With r2SCAN, we obtain for AlCuRh (P-3m1) a density of 8.308 g/cm³, a mean distance to the nearest neighbour of 2.514 Å, a lattice constant a of 4.199 Å, a lattice constant c of 5.065 Å and a mean distance from the Rh site to its 14 nearest neighbours of 2.738 Å. With PBEsol, we obtain for GaNa2Se6Tl (Cm) a density of 5.215 g/cm³, a mean distance to the nearest neighbour of 2.656 Å, a lattice constant a of 9.184 Å, a lattice constant b of 7.367 Å, a lattice constant c of 7.533 Å and a β of the conventional cell of 97.26 °. Calculations on SrAl2SnSi (I4mm) with PBEsol yield a density of 4.198 g/cm³, a mean distance to the nearest neighbour of 2.769 Å, a lattice constant a of 4.315 Å, a lattice constant c of 12.25 Å and a mean distance from the Al site to its 8 nearest neighbours of 2.862 Å. With r2SCAN, we obtain for BaGe2NiRh (I-4m2) a density of 7.047 g/cm³, a mean distance to the nearest neighbour of 2.602 Å, a lattice constant a of 4.004 Å, a lattice constant c of 13.06 Å and a mean distance from the Ni site to its 4 nearest neighbours of 2.392 Å. Calculations on As2BaNiV (I-4m2) with r2SCAN yield a density of 6.206 g/cm³, a mean distance to the nearest neighbour of 2.624 Å, a lattice constant a of 4.014 Å, a lattice constant c of 13.18 Å and a mean distance from the As site to its 4 nearest neighbours of 2.419 Å. Calculations on NaGeH (P21/m) with r2SCAN yield a density of 3.048 g/cm³, a mean distance to the nearest neighbour of 1.859 Å, a lattice constant a of 4.728 Å, a lattice constant b of 4.012 Å, a lattice constant c of 6.030 Å and a β of the conventional cell of 113.0 °. Calculations on Ni2Ta (P6/mmm) with r2SCAN yield a density of 12.87 g/cm³, a mean distance to the nearest neighbour of 2.459 Å, a lattice constant a of 4.111 Å, a lattice constant c of 2.630 Å and a mean distance from the Ta site to its 14 nearest neighbours of 2.702 Å. Calculations on S2Si (Pnnm) with r2SCAN yield a density of 2.970 g/cm³, a mean distance to the nearest neighbour of 2.234 Å, a lattice constant a of 5.365 Å, a lattice constant b of 5.831 Å, a lattice constant c of 3.296 Å and a mean distance from the Si site to its 6 nearest neighbours of 2.324 Å. As measured, S2Si (orthorhombic, Ibam) has a density of 2.02 g/cm³. With r2SCAN, we obtain for Au3Se2TaTe2 (Cmm2) a density of 8.333 g/cm³, a mean distance to the nearest neighbour of 2.581 Å, a lattice constant a of 8.556 Å, a lattice constant b of 8.944 Å, a lattice constant c of 6.172 Å and a mean distance from the Au site to its 4 nearest neighbours of 2.661 Å. With r2SCAN, we obtain for CGePb2 (Fmm2) a density of 7.499 g/cm³, a mean distance to the nearest neighbour of 2.151 Å, a lattice constant a of 3.218 Å, a lattice constant b of 13.97 Å, a lattice constant c of 9.830 Å and a mean distance from the Pb site to its first shell of neighbours of 2.374 Å. Calculations on CuRbS (I4/mmm) (input structure in space group I-4m2) with r2SCAN yield a density of 3.053 g/cm³, a mean distance to the nearest neighbour of 2.521 Å, a lattice constant a of 10.89 Å, a lattice constant c of 6.644 Å and a shortest distance from Cu to another atom of 2.131 Å. Calculations on GaSbTa2O8 (P2) with HSE06 yield a density of 7.886 g/cm³, a mean distance to the nearest neighbour of 1.937 Å, a lattice constant a of 4.836 Å, a lattice constant b of 5.621 Å, a lattice constant c of 5.296 Å and a β of the conventional cell of 94.76 °.